{"formula": "TaTiRu₂", "case": "(110)-oriented slab, about 9 Å thick, with nickel in place of the outermost ruthenium", "xc": "GGA-PBE", "density of states within about 0.2 eV of the Fermi energy [states/eV per atom]": 1.074}
{"formula": "TiSnSSe₃", "sg": "Pm", "case": "atomically thin sheet, 2 monolayers", "xc": "GGA-PBE", "density of states within about 0.2 eV of the Fermi energy [states/eV per atom]": 0.217}
{"formula": "Ru₂Al₃", "case": "(001)-oriented slab, about 7 Å thick, with copper in place of the outermost aluminum", "xc": "PW91", "density of states within about 0.2 eV of the Fermi energy [states/eV per atom]": 1.081}
{"formula": "(0001) hcp Zn surface", "sg": "P6₃/mmc", "case": "film 16.2 angstroms in thickness", "xc": "GGA-PBEsol", "density of states within about 0.2 eV of the Fermi energy [states/eV per atom]": 0.203}
{"formula": "(111) AuIn₂ surface", "sg": "Fm3̄m", "case": "film 7.5 angstroms in thickness", "xc": "PBE+D3(BJ)", "density of states within about 0.2 eV of the Fermi energy [states/eV per atom]": 0.433}
{"formula": "Ta₂Ga₃", "case": "(100)-oriented slab, approx. thickness: 10 Å, orientation: {310} (parent cubic basis), substitution: Zn for outermost Ga", "xc": "GGA-PBE", "density of states within about 0.2 eV of the Fermi energy [states/eV per atom]": 0.509}
{"formula": "(112̄0) PdAu surface", "sg": "R3̄m", "case": "film 5.7 angstroms in thickness", "xc": "GGA-PBE", "remark": "doubtful", "density of states within about 0.2 eV of the Fermi energy [states/eV per atom]": 1.036}
{"formula": "(101̄0) HfN surface", "sg": "P6₃/mmc", "case": "film 10.8 angstroms in thickness", "xc": "GGA-PBE", "density of states within about 0.2 eV of the Fermi energy [states/eV per atom]": 0.368}
{"formula": "(110) RhPt surface", "sg": "P4/mmm", "case": "film 7.7 angstroms in thickness", "xc": "DFT-LDA", "density of states within about 0.2 eV of the Fermi energy [states/eV per atom]": 1.628}
{"formula": "(100) GeSi₂C₂Sn surface", "sg": "I4̄m2", "case": "film 5.2 angstroms in thickness", "xc": "GGA-PBEsol", "remark": "doubtful: the cells may differ in a second way, such as a distortion that only some of them made, so their differences needn't come from the stated change", "density of states within about 0.2 eV of the Fermi energy [states/eV per atom]": 0.517}
{"formula": "(110) CsCl-type LiAg surface", "sg": "Pm3̄m", "case": "film 6.7 angstroms in thickness", "xc": "r²SCAN", "density of states within about 0.2 eV of the Fermi energy [states/eV per atom]": 0.276}
{"formula": "(112̄0) WC-type MoP surface", "case": "film 4.9 angstroms in thickness", "xc": "RPBE", "density of states within about 0.2 eV of the Fermi energy [states/eV per atom]": 0.403}